orthorhombic O4 V1 W1 (Cmmm), +1.2% uniaxial deformation along [100]
functional: MACE-MPA-0 (machine-learned potential)
remark: doubtful: it relaxed to a cell whose proportions differ from the given one's by over 8%
E_strained − E_unstrained: 1.786 meV per atom
applied uniaxial stress (σ > 0 for tension): 4.120 GPa

monoclinic Hf1 Mo1 Si6 Ta1 (P2), (100) plane strained biaxially by +3.6%, remaining dimensions unchanged
functional: SevenNet-0 (machine-learned potential)
E_strained − E_unstrained: 41.64 meV per atom
average in-plane stress (tensile positive): 11.49 GPa

rhombohedral Ag2 Nb1 O6 Ta1 (R3), +2% biaxial strain parallel to (11-20)
functional: DFT-PBE
E_strained − E_unstrained: 5.494 meV per atom
average in-plane stress (tensile positive): 3.647 GPa

LiBr (P63/mmc), -1% biaxial strain in the (10-10) plane
functional: PET-OMAD-S+D3(BJ) (machine-learned potential)
E_strained − E_unstrained: 0.755 meV per atom
average in-plane stress (tensile positive): -0.678 GPa